First-principles data

According to DFT (r2SCAN), Ru segregated at the Σ3 (112)[1-10] symmetric tilt grain boundary in fcc Ir (Γ = 1/0.72 atoms/nm²) (remark: not checked against measurements) has a segregation energy to the free surface, referenced to a substitutional solute in bulk Ir, most favourable site on either fracture surface (negative favours segregation) of -0.05 eV.
According to DFT (r2SCAN), Zn segregant at the Ti-terminated Ir(111)/TiN(111) coincidence interface (1 solute per 1.02 nm², 16:13 surface unit cell match, twist angle 13.9°, TiN strain 0.8% and 0.8%) (remark: not checked against measurements; an idealized interface, with no sites tried inside the TiN; the conductor would break within itself first) has a ΔE_seg^s, bulk Ir substitutional site → Ir fracture surface (negative if segregation is favored) of -0.84 eV.
According to DFT (r2SCAN), Mg at the coincidence interface of Ir(111) with Si-terminated 3C-SiC(111) (one solute atom per 0.77 nm², matched at 4:3 surface cells, rotated by 30°, SiC strained by 1.9% and 1.9%) (remark: not checked against measurements; an idealized interface, with no sites tried inside the SiC; the conductor would break within itself first; includes a transfer of charge that parted faces wouldn't have) has a solute free-surface segregation energy, SiC fracture surface vs bulk Ir substitutional site (negative if favourable) of -0.07 eV.
At the DFT (r2SCAN) level, solute Mo at the coherent Ir(111)/Ru(0001) heterointerface (area per solute 0.77 nm², surface cell ratio 1:1, relative rotation 0°, residual Ru strain 0.5% / 0.5%) (remark: not checked against measurements; an idealized interface, with no sites tried inside the Ru; the conductor would break within itself first) shows a surface segregation energy of the solute at the Ru fracture surface relative to a substitutional site in bulk Ir (negative = favorable) of 2.31 eV.